Calculated properties

amorphous InGaZnO4 of low density (5.53 g/cm³), O atom (bonded to 1 In, 2 Ga and 1 Zn; 3.66 Å from the defect) at interstitial H (charge -1; as H on metal; nearest metals Zn at 1.6 Å, Zn at 2.0 Å, Zn at 2.6 Å, Ga at 3.1 Å and Ga at 3.2 Å) by HSE06 on r2SCAN geometries (remark: such values missed their lab check; a learned potential made the glass; usually not the lowest form at this charge; the sign means little, as η is near 1) → ¹⁷O quadrupolar coupling constant C_Q -3.10 MHz
gaseous TaCl5(SMe2), name: pentachloro(dimethyl sulfide)tantalum by PBE0-D3(BJ)//ωB97X-D3(BJ) (remark: not checked against measurements) → vertical IP 9.78 eV, vertical electron affinity EA_v 1.96 eV, adiabatic electron affinity EA_ad 2.27 eV, vertical photodetachment energy of the anion 2.57 eV
gaseous YCp3(AsH3) by PBE0-D3(BJ) → molecular dipole moment 2.22 D, HOMO energy, E_HOMO -5.48 eV, calculated E_gap (HOMO-LUMO) 4.76 eV, ZPE 725.0 kJ/mol, standard molar entropy at 298 K 562 J/(mol K), ω of the strongest IR band (harmonic) 791 cm-1
gaseous WHCl3, name: trichlorohydridotungsten by binary-encounter-Bethe (BEB) theory on Hartree-Fock orbitals with an ωB97M-V threshold (remark: not checked against measurements; Hartree-Fock's electronic state may differ from DFT's) → total electron-impact ionization cross section at the peak 13.9 Å², electron energy at which the ionization cross section peaks 72 eV
3C-SiC [F-43m], Ge on C's site, neutral, 1e20 defects/cm³ by r2SCAN + T-matrix and Boltzmann transport (remark: this method missed its lab check; may not be converged in the phonon mesh) → lattice thermal conductivity κL at 300 K in the mass-only approximation for defect scattering 239 W/(m·K), phonon thermal conductivity at 300 K with defect-induced force-constant changes but no mass difference 342 W/(m·K)
BSG oxide with a 4:15 B-to-Si atomic ratio (simulation cell Si₃₀B₈O₇₂), one H2 molecule, lowest-energy site in one cell, centered 3.07 Å from the nearest atom of the pristine glass, shortest contact H–O 2.75 Å by r2SCAN on r2SCAN+rVV10 geometries (remark: not checked against measurements; the glass is a bond-switching model) → E_sol (vs. free gas, < 0 if bound) -0.04 eV
gaseous Ru(EtCp)(CH3) by ωB97X-D3(BJ) → electric dipole moment 1.28 D
conversion of the ring species cyclo[C(CH₂CH₃)CH₂CH₂CH₂CH₂]* to cyclo[C(CH₂CH₃)CH₂CH₂CH₂CH]* with release of H* onto Co(0001) by RPBE//rev-vdW-DF2 → intrinsic activation energy of the surface step, from the adsorbed reactant 0.46 eV
isolated system of one neutral calcium atom and one neutral ruthenium atom, for the lowest-energy unrestricted determinant found by scalar-relativistic r2SCAN → number of excess majority-spin electrons at a distance of 2 Å 2
an antiparallel bilayer of SnS2 in AbC AcB stacking, under a vertical pressure of 4 GPa, sites lettered from the bottom, anions in capitals by HSE06-D3(BJ) on r2SCAN+rVV10 geometries (remark: not checked against measurements) → potential step (top vacuum minus bottom vacuum) 37.1 mV
β-Si3N4(0001) with 6.0 NH2 and 6.0 NH per nm², etch step (*N)2(*NH)SiH + HF(g) + H2O(g) → (*N)2SiHF···*NH2 + H2O(g) (HF adding across the Si-N back bond (to *NH), with H2O as the proton's relay), 1.50 nm² cell by transition-state theory on RPBE//r2SCAN+rVV10 (remark: r2SCAN+rVV10 missed its lab check on barriers; the products lie above the transition state) → log10(k/s⁻¹) for barrier crossing from the adsorbed state at 25 °C -3.3, log10(k/s⁻¹) for barrier crossing from the adsorbed state at 250 °C 3.2, log10(k/s⁻¹) for barrier crossing from the adsorbed state at 600 °C 6.7
amorphous Ta2O5, one H2O molecule, at one cell's bottleneck, in a ring of 6 Ta and 6 O atoms, centred 0.98 Å from the nearest atom of the undisturbed glass, closest contact H to O 1.75 Å by r2SCAN+rVV10 (remark: not checked against measurements; a learned potential made the glass; bonds of the glass change; for the intact gas, which may also react with the glass; a lower path may be missing; the top is approximate, as no saddle converged) → permeation activation energy EP (maximum along the most favorable pathway through the glass, measured from the free gas) 0.55 eV, diffusion activation energy ED (maximum along the most favourable pathway through the glass, measured from the most stable site) 1.52 eV, ΔZPE (permeation barrier) 0.12 eV
tetragonal SrTiO3 [I4/mcm], vacancy of Sr, charge -1, spin 1/2, about C1 symmetry, nucleus: O with 2 Ti at 1.86 to 1.98 Å and 3 Sr at 2.68 to 2.83 Å, 2.79 Å from the atom with the most spin, mean of 2 alike by HSE06 (remark: this charge is never the stable one; some of the distortion may be the host's own) → ¹⁷O principal hyperfine coupling constant (smallest in magnitude) 0.32 MHz, ¹⁷O HFC principal value Aii (second largest in magnitude) 0.45 MHz, largest-magnitude principal value of the ¹⁷O hyperfine tensor -11.3 MHz, core correction A1c to the ¹⁷O Fermi-contact hyperfine coupling 3.17 MHz
single W adatom on α-cristobalite SiO2(101) with 4.9 Cl per nm², no chemical reaction with the support by PBEsol (remark: the same calculation in r2SCAN+rVV10 missed its lab check; rests on an intact structure that is metastable against reacting with the surface) → energy required to remove the adatom from the surface to vacuum as a free atom 0.19 eV
amorphous In-Ga-Zn-O (In:Ga:Zn = 1:1:4), O atom (of a hydroxyl; neighbours Ga at 1.90 Å (which has 4 O), Zn at 2.04 Å (4 O); H at 0.981 Å; 0.98 Å from the defect) at interstitial H (charge +1; as a hydroxyl; nearest metals Ga at 2.4 Å, Zn at 2.6 Å, In at 2.6 Å, Ga at 3.1 Å and Ga at 3.5 Å) by HSE06 ΔSCF on r2SCAN geometries (remark: a learned potential made the glass; without the cell's charged background, about 0.2 eV higher per unit of positive charge) → O 1s BE shift vs. mean O BE of the defect-free film 2.00 eV
the Σ5 (001) twist grain boundary in fcc Cu by r2SCAN + Landauer transport (remark: this method missed its lab check) → Sharvin-corrected specific resistance 0.158 fΩ m², average electron reflection coefficient 14.9 %, area-normalised Landauer conductance, G/A 0.9424 ×10¹⁵ S/m²
(0001) surface of wurtzite CoO bearing 5.7 bridging OH groups per square nanometre, representing cobalt native oxide, reaction OH* + Hacac → acac* + H2O (Hacac = acetylacetone (enol)), 10 Pa gas pressure, 1.40 nm² cell by transition-state theory on rev-vdW-DF2//r2SCAN+rVV10 (remark: not checked against measurements; this method nearly closes the oxide's gap) → Arrhenius activation energy of the gaseous product's desorption step, 250 °C 0.46 eV, common logarithm of k_des in s⁻¹ for the volatile product at 250 °C 11.6
an extra Li atom in amorphous SiO2 of ordinary density, built by bond switching, charge +1, Fermi level at mid-gap, mean over cells' lowest sites by r2SCAN (remark: not checked against measurements; the glass is a bond-switching model) → solution energy relative to bulk Li -1.74 eV, solution energy relative to an isolated Li atom -3.31 eV
Si–C bond cleavage in the SiC or SiCO cluster model Si(OH)₃-CH₂SiH₃ by OH⁻ in aqueous solution, 2 additional explicit H₂O, etchant at 1 mol L⁻¹, associative reaction path by r2SCAN-D4/SMD//B3LYP-D4 (remark: this method missed its lab check; the change with temperature is unreliable) → log10(k_Eyring/s⁻¹) per bond at 80 °C with 1 mol/L etchant -1.6
an isolated pair of neutral O and P atoms, lowest electronic state found, head-on collision, by centre-of-mass energy by scalar-relativistic ωB97M-V (remark: not checked against measurements) → minimum approach distance at an energy of 1000 eV 0.3243 Å, minimum approach distance at an energy of 3000 eV 0.194 Å
CaBe2Ge2-type SrPd₂Sb₂, r2SCAN lattice parameters and atomic positions by LAK → ⟨vF⟩ 6.30 ×10⁵ m/s
a-GaZnO (Ga:Zn = 2:1), O atom (bonded to 2 Ga and 1 Zn; 2.74 Å from the defect) at an O vacancy holding one H (charge +1; as H on metal; the missing O was bonded to 2 Ga and 1 Zn; nearest metals Ga at 1.8 Å, Zn at 2.0 Å, Ga at 2.5 Å, Zn at 3.1 Å and Ga at 3.3 Å) by r2SCAN (remark: not checked against measurements; a learned potential made the glass; without the cell's charged background, about 0.2 eV higher per unit of positive charge; with the core hole its sign may differ) → O 1s BE shift (initial state only) vs. mean O BE of the defect-free film -0.23 eV, O 1s binding energy shift without final-state effects, relative to the same atom in the absence of the defect 0.00 eV
cubic NiAl [#221], Zn impurity, element-rich limits at μi = μi(pure element) or where a vacancy formation energy reaches zero, other compounds neglected by PBEsol on r2SCAN geometries (remark: the same calculation in r2SCAN missed its lab check; this route is in doubt) → equilibrium activation energy Q for diffusion via Ni vacancies in the Ni-rich limit, measured from its lowest-energy site 5.74 eV, activation energy for Al-vacancy-mediated diffusion at equilibrium under Ni-rich conditions, referenced to the most stable site 2.87 eV, activation energy for Ni-vacancy-mediated diffusion at equilibrium under Al-rich conditions, referenced to the most stable site 2.65 eV, equilibrium activation energy Q for diffusion via Al vacancies in the Al-rich limit, measured from its lowest-energy site 4.25 eV
the gas-phase dissociative ionization e⁻ + PO(OMe)2 → P(OMe)2 + O⁺ + 2 e⁻ by r2SCAN-D4//ωB97X-D3(BJ) (remark: not checked against measurements) → thermodynamic threshold energy at 0 K 19.27 eV
elementary step CH₂* + * → CH* + H* on tetragonal WSi₂(112) with Si termination by optB88-vdW//rev-vdW-DF2 (remark: the same calculation in rev-vdW-DF2 missed its lab check; the surface itself rearranges) → intrinsic activation energy of the surface step, from the adsorbed reactant 0.77 eV
amorphous In-Ga-Zn oxide (In:Ga:Zn = 2:1:1), In atom (bonded to 6 O at 2.10 to 2.34 Å), defect-free, quenched sample 2 by r2SCAN with semicore states (remark: such values missed their lab check, which had only other elements; a learned potential made the glass) → indium-115 quadrupolar coupling C_Q -99 MHz
reaction of adsorbed MoI₄ with adsorbed Si to form adsorbed MoI₃ and adsorbed SiI on the Si-terminated (110) facet of Mo₃Si by harmonic transition-state theory on r2SCAN+rVV10//rev-vdW-DF2 (remark: the same calculation in rev-vdW-DF2 missed its lab check on barriers; only an estimate, as no saddle converged) → base-10 logarithm of the per-site forward rate constant in s⁻¹ at 200 °C and unit coverages 7.4, base-10 logarithm of the per-site forward rate constant in s⁻¹ at 300 °C and unit coverages 8.3, base-10 logarithm of the per-site forward rate constant in s⁻¹ at 400 °C and unit coverages 9.0, lg(k_rev/s⁻¹) at 300 °C, site-normalised, unit coverages 3.5
c-Si, substitutional Ce atom (CeSi) by r2SCAN (remark: the spin is unsure) → number of singly occupied orbitals in the +1 charge state 1, number of singly occupied orbitals in the 0 charge state 2, number of singly occupied orbitals in the -1 charge state 1, Ce site-projected magnetic moment inside the PAW augmentation sphere, defect charge +1 0.93 Bohr magnetons, Ce site-projected magnetic moment inside the PAW augmentation sphere, defect charge 0 1.03 Bohr magnetons, Ce site-projected magnetic moment inside the PAW augmentation sphere, defect charge -1 0.93 Bohr magnetons
amorphous In-Ga-Zn-O (In:Ga:Zn = 5:1:3), Zn atom (bonded to 4 O at 1.91 to 2.03 Å), pristine structure from quench run 4 by r2SCAN (remark: such values missed their lab check; a learned potential made the glass) → ⁶⁷Zn quadrupole coupling C_Q (eQV_zz/h) -17.5 MHz, electric field gradient asymmetry parameter 0.58
monoclinic HfO₂ [#14], N–vacancy complex (NO–VO), charge state +3, at the O site coordinated by 3 Hf at 2.04–2.14 Å by r2SCAN (remark: such values missed their lab check) → initial-state shift in O 1s core-electron binding energy (ΔCEBE) from its perfect-crystal value, for a single atom 3.3 Å from the defect center 0.81 eV, initial-state shift in O 1s core-electron binding energy (ΔCEBE) from its perfect-crystal value, for a single atom 3.5 Å from the defect center 0.68 eV, initial-state O 1s core-level binding-energy shift relative to the perfect crystal (single atom 3.7 Å from the defect center, lower value of the 2 inequivalent sites at that distance) 0.59 eV, O 1s BE(defective) − BE(pristine), initial state only, single atom, higher-valued of 2 kinds of site at 3.7 Å from the defect centre 0.73 eV, initial-state shift in O 1s core-electron binding energy (ΔCEBE) from its perfect-crystal value, for a single atom 3.9 Å from the defect center 0.54 eV, initial-state shift in O 1s core-electron binding energy (ΔCEBE) from its perfect-crystal value, for a single atom 4.4 Å from the defect center 0.71 eV
sapphire (Al₂O₃), Ge replacing Al (GeAl), charge -2, spin 1/2, about C3 symmetry, nucleus: Al with 6 O at 1.87 to 2.06 Å, 2.94 Å from the atom with the most spin by r2SCAN on HSE06 geometries (remark: this charge is never the stable one) → aluminum-27 nuclear quadrupole coupling eQV_zz/h 3.82 MHz, site spin magnetisation (Voronoi-cell integration) 0.064 electrons
polar o-ZrO₂ co-doped on the cation sublattice with Sc (9.38%) and V (9.38%), σ = 0, Zr₂₆Sc₃V₃O₆₄ SQS (one configuration), monodomain, direction 1 = longest axis, direction 3 = +P defined from the fluorite structure by LDA (remark: not checked against measurements; functionals disagree widely) → piezoelectric coefficient d33 -13.8 pm/V, film piezoelectric modulus d33,f under substrate clamping, along c -12.63 pm/V